{"formula": "monoclinic Hg8S6TeSe", "sg": "Pm", "xc": "r2SCAN", "average distance d_avg from Se to the 4 nearest atoms [Å]": 2.684, "average distance d_avg from Te to the 4 nearest atoms [Å]": 2.807}